First-principles data

zinc-blende Si0.5Ge0.5, [001], [110] shear strain component = +4.5% by SevenNet-l3i5 (machine-learned potential) → energy difference ΔE with respect to the unstrained lattice 6.261 meV atom⁻¹, tangential stress 2.033 GPa